1. InGaZnO<sub>4</sub> (space group P2/m), Sn–vacancy complex (Sn<sub>Ga</sub>–V<sub>Ga</sub>), Ga and Zn ordered in rows, charge -1, spin 1/2, about C1 symmetry, nucleus: O with 3 In at 2.09 to 2.11 Å, 3.17 Å from the atom with the most spin: hybrid DFT (HSE06) (remark: this charge is never the stable one) integrated p spin density inside the atomic PAW sphere 0.023 electrons
2. m-HfO<sub>2</sub>, H–N complex (H<sub>i</sub>–N<sub>i</sub>), charge -1, spin 1/2, about C1 symmetry, nucleus: O with 3 Hf at 2.03 to 2.06 Å, 4.36 Å from the atom with the most spin: hybrid DFT (HSE06) (remark: this charge is never the stable one) integrated p spin density inside the atomic PAW sphere 0.018 electrons
3. alpha-quartz SiO2 (space group P3221), C on O's site next to C on Si's site, charge +1, spin 1/2, about C1 symmetry, nucleus: O with 1 C at 1.28 Å and 1 Si at 1.71 Å, 2.41 Å from the atom with the most spin: hybrid DFT (HSE06) integrated p spin density inside the atomic PAW sphere 0.037 electrons
4. monoclinic ZrO<sub>2</sub>, As-for-O substitution, charge +2, spin 1/2, on the O site with 3 Zr at a mean 2.09 Å, about C1 symmetry, nucleus: O with 3 Zr at 2.04 to 2.15 Å, 2.67 Å from the atom with the most spin: hybrid DFT (HSE06) (remark: this charge is never the stable one) integrated p spin density inside the atomic PAW sphere 0.031 electrons